Calculated properties

Q: What does r2SCAN+rVV10 give for Rb3Y3NbS8 (R-3m)?
A: The m* of holes parallel to the (001) plane is 4.1 m0 and the hole eff. mass (c direction) is 21 m0.